First-principles data

Within HSE06, the Ir-Bi compound IrBi₂ [C2/m] (remark: doubtful: it includes the strain energy of another functional's geometry) is found to have an enthalpy of formation of -0.08 eV/atom. Ba₃SiO₅ [P4̄3m] was studied in r²SCAN, where its enthalpy of formation equals -3.11 eV/atom. ordered W₃Se₁.₅S₀.₅ [Amm2] was studied in rev-vdW-DF2 (remark: doubtful: it includes the strain energy of another functional's geometry), where its enthalpy of formation equals 0.08 eV/atom. Within HSE06, Sc₂SbTe [R3̄m] (remark: doubtful: it includes the strain energy of another functional's geometry) is found to have an enthalpy of formation of -1.23 eV/atom.